First-principles data

Q: What does r2SCAN+rVV10 give for the etch step (*O)3SiH + HF(g) + H2O(g) → (*O)2SiHF + *OH + H2O(g) (HF breaking the Si-O back bond, with H2O as the proton's relay) on α-cristobalite SiO2 cut along the (101) plane and hydroxylated to 4.9 Q³ Si–OH groups per nm² (computational cell spanning 1.63 nm² in the surface plane) (remark: charges from the smooth valence density)?
A: The Bader charge of the reacting Si atom at the transition state is 3.13 e and the Bader charge of the reacting F atom at the transition state is -0.87 e.